Hacac adsorbed on Si-terminated CoSi2(111), Hacac: acetylacetone (enol)
functional: RPBE//rev-vdW-DF2
remark: the same calculation in rev-vdW-DF2 missed its lab check
adsorption energy (negative if bound): 0.54 eV
formation energy (against CH4(g), H2O(g) and H2(g)): 6.65 eV

silylated α-cristobalite SiO2(101) (OSiMe3 coverage 2.4 nm⁻², OH coverage 2.4 nm⁻²), band of the symmetric C-H stretch of CH3 bonded to Si (12 modes per cell), slab model with a cell area of 1.6 nm²
functional: PBEsol
remark: not checked against measurements; one of several forms of this termination
infrared intensity (per cell, field normal to the surface): 15 km/mol